Si(100)(2×1) with two H atoms per dimer (one on each Si), etch step (*Si)2(*SiH)Si(OCH3) + HF(g) → (*Si)2SiF(OCH3) + *SiH2 (HF breaking the Si-Si dimer bond), 1.18 nm² cell
functional: HSE06-D3(BJ)//r2SCAN+rVV10
remark: its k-points omit Γ, so the gap may be too wide
theoretical gap of the thin slab with its surface states (before the step): 2.08 eV
highest occupied level of the slab (before the step, relative to vacuum): -5.47 eV
lowest unoccupied level of the slab (before the step, relative to vacuum): -3.39 eV
theoretical gap of the thin slab with its surface states (at the transition state): 2.15 eV
theoretical gap of the thin slab with its surface states (with the products adsorbed): 2.15 eV

α-cristobalite SiO2(101) with 4.9 single silanols per nm², etch step (*O)2SnF2 + H2O(g) → (*O)SnF2(OH) + *OH (H2O breaking the Sn-O back bond; once the site has reacted with 1 HF; Sn in place of the reacting Si atom; the site also has a dative bond to *OH), 1.63 nm² cell
functional: HSE06-D3(BJ)//r2SCAN+rVV10
theoretical gap of the thin slab with its surface states (before the step): 6.07 eV
highest occupied level of the slab (before the step, relative to vacuum): -9.27 eV
lowest unoccupied level of the slab (before the step, relative to vacuum): -3.20 eV
theoretical gap of the thin slab with its surface states (with the products adsorbed): 6.19 eV